Simulation summary

- Pt3S2O2Te2 in Cm, No. 8: r²SCAN volume 18 Å³/atom